Simulation summary

compound & symmetry & case & functional & result \\
\hline
B2 PdAl & - & Ga-on-Pd substitution (GaPd), 25% Ga & HSE & density of states within about 0.4 eV of the Fermi level 0.233 states/eV per atom \\
tetragonal TiAu2Al & P4/mmm, tetragonal & (110) facet, 4.3 Å film & PBEsol+DMFT & largest lasting moment of a d shell in the paramagnet 0.853 μB; largest instantaneous moment of a d shell 1.803 μB; mass enhancement of the quasiparticles 1.820 \\